First-principles data

We ran hybrid DFT (HSE06) on Ti on Hf's site in monoclinic HfO2 (P21/c) (neutral) and found that its distance between Ti and its 4th closest O neighbour is 2.11 angstrom, its k_stretch(Ti–O) for the 4th nearest O is -0.5 eV/Å², its distance between Ti and its 5th closest O neighbour is 2.11 angstrom, its k_stretch(Ti–O) for the 5th nearest O is -0.1 eV/Å², its distance between Ti and its 6th closest O neighbour is 2.29 angstrom and its k_stretch(Ti–O) for the 6th nearest O is -2.7 eV/Å².